RPBE gives a single Hf adatom on Rh(100) (remark: the same calculation in r2SCAN+rVV10 missed its lab check on metal adatoms) an adatom adsorption energy, E_ads = E(slab+atom) − E(slab) − E(atom) of -7.425 eV.